CoRuF6 (P1) / r2SCAN+U / conduction-band effective mass: 34.00 m_0
La11V12O36 (lanthanum vanadium oxide) (No. 1) / r2SCAN+U / conduction-band effective mass: 5.20 m_0
cubic CsCdCl3 (No. 221) / r2SCAN+rVV10 / conduction-band effective mass: 0.28 m_0
Rb2AlF5 (rubidium aluminum fluoride) (No. 123) / DFT-r2SCAN / conduction-band effective mass: 0.64 m_0